Calculated properties

SevenNet-l3i5 (machine-learned potential) run on IrNi5CuAu (Immm) finished: formation energy referenced to the Immm phases of IrNi5Cu2 and IrNi5Au2 = 4.234 meV per atom